Computed values

- silicon monovacancy near the interface of Si$_{4}$O$_{5}$N$_{2}$ with the (001) face of silicon, depth 0.6 Å in Si (interface 2), 2 O + 2 Si coordination: DFT-HSE06 (remark: one site in one model; one charge is only metastable; includes a wider rearrangement of the stack; its rebonding leaves an atom further out short of a bond; this method missed its lab check; includes rebonding) ΔQ = (Σ m$_{i}$ ΔR_i²)^½ between charge states +2 and 0 21.0 amu^½ Å
- hafnium orthosilicate (HfSiO$_{4}$) in I4$_{1}$/amd, $\mathrm{Fe_{Hf}}$ center, M$_{tot}$ = 5 μ_B at q = -1, M$_{tot}$ = 4 μ_B at q = -2: HISS ΔQ in the one-dimensional configuration coordinate diagram (-1/-2) 1.59 amu^½ Å, maximum ionic displacement between the -1 and -2 charge states 0.10 Å
- IGZO (InGaZnO$_{4}$) in P2/m, $\mathrm{Mg_{Zn}}$–$\mathrm{N_{O}}$ pair, cation-ordered model, O sublattice site surrounded by 2 Ga + 2 Zn at 1.99 Å on average, spin moment 2 μB at charge +3 and 1 μB at charge +2, higher-energy local minimum at charge +3: DFT-HSE06 (remark: one charge is never the lowest (negative U); the pair isn't bound at some charges) ΔQ in the one-dimensional configuration coordinate diagram (+3/+2) 3.17 amu^½ Å, maximum ionic displacement between the +3 and +2 charge states 0.19 Å
- quartz (silicon dioxide) in P3$_{2}$21, $\mathrm{B_{Si}}$–$\mathrm{Cu_{i}}$ pair, M$_{tot}$ = 1 μ_B at q = +1, M$_{tot}$ = 0 μ_B at q = 0: DFT-r2SCAN ΔQ in the one-dimensional configuration coordinate diagram (+1/0) 4.17 amu^½ Å, maximum ionic displacement between the +1 and 0 charge states 0.37 Å
- an O vacancy near the interface of SiO2 on Si(001), 3.1 Å into the amorphous SiO2 from interface 2, at a site bonded to 2 Si: DFT-HSE06 (remark: one site in one model; one charge is only metastable; the carrier is trapped on other atoms nearby; its rebonding leaves an atom further out short of a bond; the defect moves or rebonds away from this site; not converged with the cell's size; this method missed its lab check; includes rebonding) ΔQ = (Σ m$_{i}$ ΔR_i²)^½ between charge states +2 and +1 11.2 amu^½ Å
- monoclinic hafnium dioxide in P2$_{1}$/c, $\mathrm{V_{O}}$–$\mathrm{V_{O}}$ pair, at O sites with 4 Hf neighbors (average 2.20 Å) and 3 Hf neighbors (average 2.08 Å), spin moment 0 μB in the +2 charge state and 1 μB in the +1 charge state, with the +2 charge state in a metastable structure: DFT-r2SCAN (remark: the pair isn't bound at some charges) ΔQ in the one-dimensional configuration coordinate diagram (+2/+1) 2.94 amu^½ Å, maximum ionic displacement between the +2 and +1 charge states 0.12 Å
- diamond cubic silicon, $\mathrm{Sn_{Si}}$–$\mathrm{F_{i}}$ pair, overall spin moment 0 μB when the defect charge is +1, 1 μB when it is 0, metastable arrangement when it is +1: DD-r²SCAN (remark: it has rearranged away from the named sites; one charge is never the lowest (negative U); the pair isn't bound at some charges) ΔQ in the one-dimensional configuration coordinate diagram (+1/0) 3.60 amu^½ Å, maximum ionic displacement between the +1 and 0 charge states 0.55 Å
- interstitial O near the Al$_{2}$SiO$_{5}$/GaN(0001) interface, 0.4 Å into the amorphous Al2SiO5 from interface 2, the N face, (000-1), of GaN against Al2SiO5, bonded to 1 H + 1 N at charge 0, bonded to 2 Al at charge -2: DFT-HSE06 (remark: one site in one model; a metastable level; includes a wider rearrangement of the stack; the defect moves or rebonds away from this site; this method missed its lab check; includes rebonding) ΔQ = (Σ m$_{i}$ ΔR_i²)^½ between charge states 0 and -1 16.7 amu^½ Å
- bixbyite indium sesquioxide, $\mathrm{Ga_{In}}$–$\mathrm{V_{In}}$ pair, at In sites with 6 O neighbors (average 2.19 Å) and 6 O neighbors (average 2.19 Å), spin moment 1 μB in the -2 charge state and 0 μB in the -3 charge state, with the -3 charge state in a metastable structure: HISS (remark: one charge is never the lowest (negative U)) ΔQ in the one-dimensional configuration coordinate diagram (-2/-3) 3.77 amu^½ Å, maximum ionic displacement between the -2 and -3 charge states 0.24 Å
- θ-Al2O3 in C2/m, N on O's site, on the O site with 4 Al neighbours at a mean 1.93 Å, net spin 1 μB at charge 0 and 0 μB at charge -1, in a metastable form at charge 0: HISS ΔQ in the one-dimensional configuration coordinate diagram (0/-1) 1.90 amu^½ Å, maximum ionic displacement between the 0 and -1 charge states 0.20 Å
- β-silicon nitride in P6$_{3}$/m, $\mathrm{C_{N}}$–$\mathrm{H_{i}}$ pair, 3-fold Si-coordinated N site, mean distance 1.74 Å, total magnetic moment 1 μB for q = -1 and 0 μB for q = -2, metastable configuration for q = -2: DD-r²SCAN (remark: one charge is never the lowest (negative U); the pair isn't bound at some charges) ΔQ in the one-dimensional configuration coordinate diagram (-1/-2) 2.56 amu^½ Å, maximum ionic displacement between the -1 and -2 charge states 0.28 Å
- C-type yttrium(III) oxide, $\mathrm{Si_{Y}}$ center, 6-fold O-coordinated Y site, mean distance 2.28 Å, total magnetic moment 0 μB for q = -1 and 1 μB for q = -2, metastable configuration for q = -1: DD-r²SCAN (remark: it has rearranged away from the named sites) ΔQ in the one-dimensional configuration coordinate diagram (-1/-2) 2.45 amu^½ Å, maximum ionic displacement between the -1 and -2 charge states 0.15 Å